With DFT-PBEsol, we obtain for Cu4SiCS6 in C2 an average distance from the Cu site to the atoms in its nearest-neighbour shell of 2.322 angstrom.
With rVV10, we obtain for Cu2Ge2Se2TeS in Pm an average distance from the Cu site to the atoms in its nearest-neighbour shell of 2.882 angstrom.